Computed values

compound; space group; case; functional; result; experiment
monoclinic Cr2 N4 Ti1 Zr1; C2/m; spin-parallel state; DFT (PBEsol); "lattice constant a 9.515 Å; lattice constant b 3.058 Å; lattice constant c 5.310 Å; density 6.543 g/cm³; mean distance to the nearest neighbour 2.055 Å"; -
tetragonal Ca2 Cu1 Li1 O4; P4/mmm; -; MACE-MPA-0 (machine-learned potential); bulk modulus 110 GPa; -
BaAgAl2; R-3m; -; HISS; calculated band gap 0.00 eV; -
triclinic Cd2 Mg2 Se3 Te1; P1; -; r2SCAN meta-GGA; volume 29.1 Å³/atom; -
hexagonal Ba1 Cu2 Pt3; P6/mmm; +2.4% strain along [0001], no Poisson relaxation; DFT (PBEsol); "density of states within about 0.2 eV of the Fermi level 0.469 states/eV per atom; energy relative to the unstrained cell 5.901 meV/atom; uniaxial stress, positive in tension 5.571 GPa"; -
monoclinic C6H8Cl2N2Pd; P2/c; -; rMS-RPBEl; calculated smallest direct gap 1.625 eV; -
coesite (SiO2); -; -; evGW0@r²SCAN; "onset of strong absorption (10 per μm) 10.85 eV; reflectance at 589 nm 4.028 %; refractive index at 589 nm 1.502; extinction coefficient at 589 nm 0.000; refractive index at 193 nm 1.570; extinction coefficient at 193 nm 0.000"; refractive index 1.596 (coesite, at 589 nm, mean index)
La6Al2O; Fm-3m; -; r2SCAN meta-GGA; volume 28.7 Å³/atom; -